First-principles data

Formula  Symmetry  Case  Functional  Remark  Result
aqueous HCl attack on the In-O bond joining In(OH)2(H2O) and OGa(OH)2(H2O) in a cluster model of an In/Ga/Zn/Sn oxide like IGZO or ITO  -  with 3 extra waters treated explicitly, 1 mol L⁻¹ preassembled etchant, metal first coordinates the incoming group  ωB97M-V/C-PCM//B3LYP-D4  this method missed its lab check; the change with temperature is unreliable; the metal has fewer neighbors than in many solids, so may react far more easily than its film; the metal may hold too few waters; ωB97M-V's barriers on metals are below measured ones; forms with a further bridge, which can be much lower, were left out  log10 of the Eyring rate per bond in s⁻¹ (80 °C, 1 mol/L of preassociated etchant) 6.5
N2H4 adsorbed on Ru(0001) precovered with 2.0 CH2CHCHCH2 per nm²  -  1.02 nm² cell  RPBE//rev-vdW-DF2  the same calculation in rev-vdW-DF2 missed its lab check on clean surfaces  adsorption energy (negative if bound) -0.19 eV; change in adsorption energy from the clean surface (positive if weaker) 0.60 eV
TiTaN2  I41/amd  Zn on Ta's site, an ordered alloy  PBEsol on r2SCAN geometries  not checked against measurements  solution energy (against bulk Zn and bulk Ta) 2.50 eV
amorphous ternary oxide containing gallium and zinc in a mole ratio of 1 to 5  -  O atom (bonded to 4 Zn at 1.84 to 2.09 Å), defect-free, melt-quenched sample 5  r2SCAN with semicore states  such values missed their lab check; a learned potential made the glass  quadrupole coupling C_Q of ¹⁷O 0.93 MHz
AlCl3 adsorbed on the ZrAl3(110) surface, D0₂₃ structure, Al-terminated  -  -  detailed balance with unit sticking on r2SCAN+rVV10//rev-vdW-DF2  the same calculation in rev-vdW-DF2 missed its lab check on binding energies  log10 of the desorption rate constant in s⁻¹ (200 °C) -7.4; log10 of the desorption rate constant in s⁻¹ (300 °C) -3.3; log10 of the desorption rate constant in s⁻¹ (400 °C) -0.4
third transition state in the aqueous cleavage of the B-N bond of B(NH2)2-NHB(NH2)2 (a cluster model of boron nitride) by HF2⁻  -  3 further explicit waters, etchant at 1 mol/L, associative path; at this point: H transfer  ωB97M-V/SMD//B3LYP-D4  -  B-N Wiberg bond order (bond to the leaving group) 0.66; intrinsic atomic orbital charge on the central B 0.85 e; intrinsic atomic orbital charge on the leaving N -0.72 e
amorphous In-Ga-Zn-O (In:Ga:Zn = 5:1:6)  -  O atom (bonded to 3 In; 2.68 Å from the defect) at an O vacancy holding one H (charge +1; as H on metal; the missing O was bonded to 3 In and 1 Ga; nearest metals Ga at 1.7 Å, In at 2.4 Å, In at 2.4 Å, In at 2.8 Å and Zn at 3.5 Å)  r2SCAN  such values missed their lab check; a learned potential made the glass  quadrupole coupling C_Q of ¹⁷O 5.04 MHz; field-gradient asymmetry η 0.85
wurtzite OZn  P6₃mc, no. 186  K incorporated on the Zn sublattice, charge 0, spin 1/2, about Cs symmetry, nucleus: Zn with 4 O at 1.95 to 1.98 Å, 3.32 Å from the atom with the most spin  r2SCAN on HSE06 geometries  the isotropic part lacks core polarization  isotropic ⁶⁷Zn hyperfine coupling a -4.45 MHz; axial ⁶⁷Zn hyperfine coupling b (A∥ = a + 2b) 0.39 MHz
Si0.5Ge0.5(100)-(2×1), with one Cl on each dimer atom  -  etch step (*Si)2(*SiCl)GeCl + H(g) → (*Si)(*SiCl)GeHCl + *Si• (H• breaking the Ge-Si back bond, from the Ge side), at a site with one Ge that starts bonded to Cl at 2.16, Si at 2.40, Si at 2.41 and Si at 2.46 Å, whose 2.41 Å bond breaks, 1.22 nm² cell  HSE06-D3(BJ)//r2SCAN+rVV10 with a ωB97M-V cluster correction  not checked against measurements; one random arrangement of the alloy  reaction energy (from the separated reactants to the product) -0.77 eV
monoclinic HfO2(001) on amorphous SiO2  -  Si atom (bonded to 4 O at 1.62 to 1.66 Å; 2.7 Å from the defect's centre; 4.4 Å into the amorphous SiO2 from the interface) at an O vacancy (charge +2; 6.2 Å into the amorphous SiO2 from the interface) in a stack  HSE06 ΔSCF  atoms' shifts narrowly missed their lab check; one small model of the interface; includes a wider rearrangement of the stack; atoms move off their sites; the frozen core made Si's shifts 12% too large in test molecules; not converged with the cell's size  core-level Si 2p binding-energy shift (relative to the same atom without the defect) 0.83 eV
sapphire (aluminum oxide)  -  defect pair of Ge replacing Al and Hf replacing Al (Ge_Al–Hf_Al), charge 0, atom: O with 2 Al at 1.78 to 1.79 Å and 1 Hf at 2.04 Å, 2.0 Å from the defect  HSE06 ΔSCF on r2SCAN geometries  such values missed their lab check  core-level O 1s binding-energy shift (relative to the perfect crystal) -0.95 eV
aqueous oxidation of the Si-C bond of Si(OSiH3)(OH)2-CH3 (a cluster model of a low-k organosilicate) by HO2⁻  -  multistep oxidation in 1 M etchant with 3 extra explicit solvent waters  ωB97M-V/SMD//B3LYP-D4  this method missed its lab check; probably too high, as this functional overestimates saddles with a long O-O bond  Gibbs energy of the second transition state relative to the separated reactants (C-O forms, Si-C breaks, O-O breaks and H transfer, 25 °C) 119.4 kJ/mol
HfZrO4 (HZO)  Pc, #7  defect pair of Al replacing Zr and N replacing O (Al_Zr–N_O), polar orthorhombic phase, Hf and Zr in alternate (001) planes, charge +3, at a 3-fold site of O, C1 symmetry, local vibrational mode: the highest of 2  HSE06 at r2SCAN's lattice  its lab check passed, but had no case like this  harmonic wavenumber 1237 cm-1
rutile TiO2  P42/mnm  Y on Ti's site, charge 0, spin 1/2, about C1 symmetry, nucleus: O with 3 Ti at 1.94 to 2.00 Å, 2.76 Å from the atom with the most spin  HSE06  the sign means little, as η is near 1  quadrupole coupling eQVzz/h of ¹⁷O 1.76 MHz; field-gradient asymmetry η 0.98
amorphous In-Ga-Zn-O (In:Ga:Zn = 3:1:1)  -  O atom (neighbours Zn at 1.91 Å (which has 4 O), In at 2.08 Å (5 O), In at 2.15 Å (5 O); 2.53 Å from the defect) at interstitial H (charge -1; as H on metal; nearest metals In at 1.9 Å, In at 2.2 Å, Ga at 2.8 Å, Zn at 2.9 Å and In at 2.9 Å)  LAK on r2SCAN geometries  such values missed their lab check; a learned potential made the glass; usually not the lowest form at this charge  quadrupole coupling C_Q of ¹⁷O 4.08 MHz; field-gradient asymmetry η 0.45
amorphous Ga-Zn oxide (Ga:Zn = 1:2)  -  O atom (bonded to 5 Zn; to 4 Zn without the defect; 3.34 Å from the defect) at interstitial H (charge -1; as a hydroxyl; nearest metals Zn at 2.4 Å, Zn at 2.6 Å, Zn at 2.6 Å, Zn at 2.6 Å and Zn at 2.7 Å)  HSE06 on r2SCAN geometries  such values missed their lab check; a learned potential made the glass; metals trap two of the electrons, and in HSE06 such forms are almost never as stable as charge +1; includes a lasting rearrangement of the glass  quadrupole coupling C_Q of ¹⁷O -4.22 MHz
a Ge dangling bond (backed by two O and one Ge) near the interface of GeO2 on Ge(001) (model 2)  -  1.1 Å into the amorphous GeO2 from interface 1, total charge 0, reaction: Ge• + NH3 → Ge-NH2 + H  r2SCAN + harmonic transition-state theory  one path at one site in one model; the bonds that change differ from those named; the released atom ends up bonded, not free; a carrier stays in the bands, so the reacting atoms have another charge; only H's modes are counted; no tunnelling; not checked against measurements  kinetic isotope effect on the forward rate, hydrogen over deuterium (at 125 °C) 4.0; kinetic isotope effect on the forward rate, hydrogen over deuterium (at 400 °C) 2.4; kinetic isotope effect on the reverse rate, hydrogen over deuterium (at 125 °C) 3.1; kinetic isotope effect on the reverse rate, hydrogen over deuterium (at 400 °C) 2.1
hydrogen interstitial defect in a-In-Ga-O, In/Ga = 2/1  -  mean over samples  r2SCAN + transition-state theory  a learned potential made the glass; the activation energy is too high, to judge by measurements  log10 of the defect's diffusivity in cm²/s (at 100 °C, Fermi level at the conduction band minimum, with trapping at charge -1) -18.5; log10 of the defect's diffusivity in cm²/s (at 200 °C, Fermi level at the conduction band minimum, with trapping at charge -1) -14.9
(110) MgF2  -  reaction Mg* + 2 F* + Hdmae(g) → Mg vacancy + MgF(dmae)(g) + HF(g) (dmae = 2-dimethylaminoethoxide) at a top Mg atom (originally bonded to 5 F), A = 1.58 nm² per surface cell  rev-vdW-DF2//r2SCAN+rVV10  r2SCAN+rVV10 missed its lab check on which materials etch  overall reaction energy per atom removed 5.31 eV
AlCl3(ads) → AlCl2(ads) + Cl(ads) on Al-terminated RuAl(100), acac-precovered at 2.5 nm⁻²  -  1.61 nm² cell, acac: acetylacetonate  RPBE//rev-vdW-DF2  the saddle has no imaginary mode on a rigid slab; any barrier to entering the layer is left out  energy of the transition state relative to the gas-phase reactant -0.37 eV
monoclinic ZrO2 with a fluorinated (001) face carrying bridging fluorine at an areal density of 7.5 nm⁻²  -  C atom (in C3H9Si; bonded to 3 H and Si; C-Si 1.86 Å; one of 2 alike) of reacted SiMe3Cl (split into C3H9Si (on O) and Cl (on Zr)), coverage 0.93 × 10¹⁴ cm⁻²  HSE06 ΔSCF on r2SCAN+rVV10 geometries  its lab check passed, but had no case like this; other products may be lower  core-level C 1s binding energy (from the vacuum level of the adsorbate-free surface, calibrated to one measured line) 289.22 eV
m-ZrO2 (space group P21/c) with substitutional Y at 12.5% and Ge at 6.25% of cation sites plus charge-compensating vacancies at 3.12% of O sites  -  relaxed lattice parameters and positions (zero stress), one Zr26Y4Ge2O62 SQS, no configurational averaging  LDA  not checked against measurements; the polar phase is strongly distorted  energy relative to the polar Pca21 phase 0.8 meV per formula unit
zinc-blende gallium(III) arsenide  -  Co replacing Ga (Co_Ga), charge -1, spin 3/2, about Td symmetry, nucleus: Co with 4 As at 2.42 Å, part of the defect and with the most spin  PBEsol on HSE06 geometries  not checked against measurements  quadrupole coupling eQVzz/h of ⁵⁹Co 0.00 MHz
a-HfO2 (6.7 OH/nm²)  -  F atom (bonded to S, and to Hf of the surface) of intact adsorbed SF4, coverage 0.84 × 10¹⁴ cm⁻²  r2SCAN ΔSCF on r2SCAN+rVV10 geometries  its lab check passed, but had no case like this; one small patch, and a learned potential made the glass  core-level F 1s binding energy (from the vacuum level of the adsorbate-free surface, calibrated to one measured line) 690.09 eV